Formula; Symmetry; Case; Theory; Remark; Result
OSG network (SiCOH) of composition Si₃₂C₁₆O₄₈H₃₂ whose bridging units are 25% CH₂; -; reaction Si-C + HCl → Si-Cl + H-C of one molecule with one Si-C bond, representative scissile bond of 1.84 Å, attacked Si center bearing 3 O and 1 C, departing C bearing 2 H and 2 Si, angled 105°, 106° and 132° from that bond; PBE0-D3(BJ) on r2SCAN+rVV10 geometries; "barely checked against measurements; the glass is a bond-switching model; probably about 0.2 eV too low, to judge by coupled cluster on molecules"; "transition-state energy (relative to the free gas and the empty glass) 1.68 eV; activation barrier (from the molecule's lowest state beside the bond) 2.06 eV"
hexagonal BeO; P6₃mc; (0001) intrinsic stacking fault with ...ABABCBCB... stacking, ε∥ = −2% (biaxial, in-plane, tension positive); r2SCAN; not checked against measurements; fault energy 26.2 mJ/m²